Simulation summary

DFT-r2SCAN gives K2SrSnI6 (space group P21/c) a V/N of 44.1 Å^3/atom.